First-principles data

| formula | space group | system | theory | result |
|---|---|---|---|---|
| N(CH$_3$)$_2$* + NH$_3$* → HN(CH$_3$)$_2$* + NH$_2$* on Mo(321) | - | - | rev-vdW-DF2 | transition-state N–H bond length for the bond being broken 1.35 angstrom; length of the forming N-H bond in the transition state 1.37 angstrom; imaginary frequency of the transition state (magnitude, rigid slab) 1308 cm-1; net Bader charge on the adsorbate in the activated complex -0.56 e; ZPE correction to the forward barrier -0.11 eV |
| ZnTe | F-43m | slip by 1/2[1-10] on (111), in the shuffle set, under 3% compressive strain along the plane's normal, counting the work against that constant stress | r²SCAN | Burgers vector magnitude of the slip 4.324 angstrom |